At the DFT-LDA level, Fe2Pt2PdMn2Ni [C2/m] shows an average DOS within approximately ±0.2 eV of the Fermi level of 1.222 states/eV per atom, an electron spin polarization in an energy window around EF of -50.30 % and a largest on-site spin moment of 3.335 μ_B.
At the GGA-PBEsol level, MgZr3Ir2NiIn2 [Amm2] shows an average DOS within approximately ±0.2 eV of the Fermi level of 0.597 states/eV per atom, a Hill shear modulus of 52.97 GPa, a Hill Young's modulus EH of 141.6 GPa, a Poisson's ratio from the Hill-averaged bulk and shear moduli of 0.337, a longitudinal sound speed in the polycrystalline material of 4.638 km s⁻¹ and a vt (polycrystal) of 2.301 km s⁻¹.
According to HSE12, C11b Cr2Al [I4/mmm] (+1% uniaxial strain along [100]) has an average DOS within approximately ±0.2 eV of the Fermi level of 0.394 states/eV per atom and a mean carrier speed at the Fermi energy of 5.599 10⁵ m/s.
At the TASK level, Fe3SnCd2 [P4/mmm] (on the lattice of Fe3GaCd2) shows an average DOS within approximately ±0.2 eV of the Fermi level of 0.458 states/eV per atom, an electron spin polarization in an energy window around EF of -46.98 % and a largest on-site spin moment of 3.058 μ_B.
At the v2-sregTM level, SrMg2Pt [Cmcm] shows an average DOS within approximately ±0.2 eV of the Fermi level of 0.563 states/eV per atom.
At the SOGGA level, Pt2NiSi3 [R3m] (-3% biaxial strain in the (11-20) plane, other dimensions held) shows an average DOS within approximately ±0.2 eV of the Fermi level of 0.387 states/eV per atom.
At the r²SCAN level, GePbC [Ima2] (at 9 GPa) shows an average DOS within approximately ±0.2 eV of the Fermi level of 0.336 states/eV per atom.
At the OFR2 level, Ba3Ga2Ge2 [Immm] (+2.4% biaxial strain in the (001) plane) shows an average DOS within approximately ±0.2 eV of the Fermi level of 0.332 states/eV per atom.
At the rSCAN level, PdCo3GeSi3 [R3] (at 20 GPa) shows an average DOS within approximately ±0.2 eV of the Fermi level of 0.394 states/eV per atom.
At the r²SCAN+rVV10 level, Nb2MoRu [P4/mmm] shows an average DOS within approximately ±0.2 eV of the Fermi level of 0.417 states/eV per atom.
At the GGA-PBEsol level, V7Ge [I4/mmm] shows an average DOS within approximately ±0.2 eV of the Fermi level of 1.372 states/eV per atom.
At the MVS level, Ti4InN2S [P-6m2] (+1.2% biaxial strain in the (11-20) plane) shows an average DOS within approximately ±0.2 eV of the Fermi level of 0.523 states/eV per atom.
At the HSE level, TiTa2Mo5 [I4/mmm] (+1.6% uniaxial strain along [110]) shows an average DOS within approximately ±0.2 eV of the Fermi level of 0.607 states/eV per atom.
According to r²SCAN, hexagonal close-packed Al (+1.6% uniaxial strain along [0001]) has an average DOS within approximately ±0.2 eV of the Fermi level of 0.389 states/eV per atom and a mean carrier speed at the Fermi energy of 15.19 10⁵ m/s.
At the DFT-LDA level, TaNb3AsP3 [Cm] (at 20 GPa) shows an average DOS within approximately ±0.2 eV of the Fermi level of 0.129 states/eV per atom.
According to r²SCAN, LuHfZr2N4 [P2/m] has an average DOS within approximately ±0.2 eV of the Fermi level of 0.268 states/eV per atom, a Hill shear modulus of 170.6 GPa, a Hill Young's modulus EH of 416.3 GPa, a Poisson's ratio from the Hill-averaged bulk and shear moduli of 0.220, a longitudinal sound speed in the polycrystalline material of 6.861 km s⁻¹ and a vt (polycrystal) of 4.109 km s⁻¹.
At the HSE level, NbWCr2 [Fm-3m] shows an average DOS within approximately ±0.2 eV of the Fermi level of 0.565 states/eV per atom and a mean carrier speed at the Fermi energy of 5.521 10⁵ m/s.
At the HLE17 level, Cu3Ag3In2 [R-3m] (remark: doubtful: the k-mesh, or the interpolation on it, may be too coarse) shows an average DOS within approximately ±0.2 eV of the Fermi level of 0.302 states/eV per atom.
At the GGA-PBEsol level, PdSi2 [Pnnm] shows an average DOS within approximately ±0.2 eV of the Fermi level of 0.300 states/eV per atom, a Hill shear modulus of 54.57 GPa, a Hill Young's modulus EH of 145.6 GPa, an energy relative to the C2/m phase of -40.69 meV/atom, a Poisson's ratio from the Hill-averaged bulk and shear moduli of 0.334 and a longitudinal sound speed in the polycrystalline material of 6.149 km s⁻¹.
At the GGA-PBEsol level, Ti4O5 [I4/m] (+1% biaxial strain in the (001) plane) shows an average DOS within approximately ±0.2 eV of the Fermi level of 0.459 states/eV per atom, an E(ε) − E(0) of 2.941 meV/atom and an average in-plane stress (tensile positive) of 4.655 GPa.
At the DFT-LDA level, Ta2MoS4Se2 [P-6m2] (-1.5% biaxial strain in the (0001) plane) shows an average DOS within approximately ±0.2 eV of the Fermi level of 0.564 states/eV per atom, an E(ε) − E(0) of 7.203 meV/atom and an average in-plane stress (tensile positive) of -4.029 GPa.
According to r²SCAN, TiCo2B4 [Immm] has an average DOS within approximately ±0.2 eV of the Fermi level of 0.376 states/eV per atom.
At the r²SCAN level, Nb5MoSi2 [P-4m2] (on the lattice of V5MoSi2) shows an average DOS within approximately ±0.2 eV of the Fermi level of 0.734 states/eV per atom.
At the GGA-PBEsol level, NbW2Co4 [I4mm] shows an average DOS within approximately ±0.2 eV of the Fermi level of 1.263 states/eV per atom, an electron spin polarization in an energy window around EF of -26.21 % and a largest on-site spin moment of 1.353 μ_B.